Simulation summary

Within r2SCAN on HSE06 geometries, substitutional palladium on the aluminum site in alpha-Al<sub>2</sub>O<sub>3</sub> (charge -2, spin 1/2, about C1 symmetry, nucleus: O with 3 Al at 1.78 to 1.88 Å and 1 Pd at 2.41 Å, 2.41 Å from the atom with the most spin) (remark: in a test radical the isotropic part was over 25% off the all-electron value) is found to have an isotropic part of the ¹⁷O hyperfine tensor of -12.9 MHz and a ¹⁷O dipolar hyperfine coupling T (A∥ = a<sub>iso</sub> + 2T) of -4.02 MHz.
Substitutional fluorine on the oxygen site complexed with substitutional titanium on the hafnium site in monoclinic HfO<sub>2</sub> (No. 14) (charge -1, spin 1, on the O site with 3 Hf at a mean 2.08 Å, about C1 symmetry, nucleus: O with 3 Hf at 2.10 to 2.19 Å and 1 Ti at 2.23 Å, 2.23 Å from the atom with the most spin) was studied in PBEsol on HSE06 geometries, where its isotropic part of the ¹⁷O hyperfine tensor equals 2.46 MHz, its ¹⁷O dipolar hyperfine coupling T (A∥ = a<sub>iso</sub> + 2T) equals -1.32 MHz and its N↑ − N↓ in the atom's Voronoi cell equals 0.046 electrons.